Calculated properties

When niobium at the aluminum position in sapphire (Al2O3) (charge +1, spin 1/2, about C1 symmetry, nucleus: Al with 6 O at 1.84 to 1.99 Å, 3.54 Å from the atom with the most spin) is calculated with r2SCAN on HSE06 geometries (remark: the isotropic part lacks core polarization), the ²⁷Al isotropic hyperfine coupling constant is 21.5 MHz and the b(²⁷Al) = (A_∥ − A_iso)/2 is 1.61 MHz. We ran HSE06 on zirconium at the aluminum position adjacent to scandium at the aluminum position in w-AlN (charge -1, spin 1, about Cs symmetry, nucleus: Al with 4 N at 1.83 to 1.90 Å, 3.24 Å from the atom with the most spin, mean of 2 alike) (remark: the isotropic part lacks core polarization) and found that its ²⁷Al isotropic hyperfine coupling constant is 11.7 MHz and its b(²⁷Al) = (A_∥ − A_iso)/2 is 0.75 MHz.